DFT results

At the PBEsol+U level, BaAg₂TiF₈ in P2/m ((100) plane strained biaxially by +1.5%, remaining dimensions unchanged) shows a calculated direct band gap of 2.213 eV.
At the DD-RSH-CAM level, SOBr₂ in P2₁/m shows a calculated direct band gap of 4.803 eV.
At the DD-RSH-CAM level, CsAgOsO₄ in I4̄ (lattice parameters set to CsNaOsO₄ values) shows a calculated direct band gap of 3.756 eV.
At the r2SCAN+D3(BJ) level, alpha-Bi₂SeO₅ ((001) plane strained biaxially by +4.5%, remaining dimensions unchanged) shows a calculated direct band gap of 3.564 eV.